Calculated properties

According to r2SCAN meta-GGA, orthorhombic ZnAu(CN)3 (Ima2) has a magnetic moment per atom of 0.00 μ_B/atom. According to r2SCAN+rVV10, rhombohedral ScGaP2S6 (R3) has a magnetic moment per atom of 0.00 μ_B/atom. According to r2SCAN meta-GGA, tetragonal intermetallic Th2Au (I4/mcm) has a magnetic moment per atom of 0.00 μ_B/atom. According to r2SCAN meta-GGA, PtZn3P2 (P-4m2) has a magnetic moment per atom of 0.00 μ_B/atom.